## Mg2Pt3O8 (C2/m)
r2SCAN results
rms displacement at 298 K (Mg, a): 0.080 Å
rms displacement at 298 K (Mg, b): 0.076 Å
rms displacement at 298 K (Mg, c): 0.081 Å
rms displacement at 298 K (Pt, a): 0.069 Å
rms displacement at 298 K (Pt, b): 0.054 Å
rms displacement at 298 K (Pt, c): 0.055 Å